Simulation summary

TaV2Sn (P4/mmm) was studied in r²SCAN, where its DOS at the Fermi level (SOC included) equals 0.77 per eV per atom.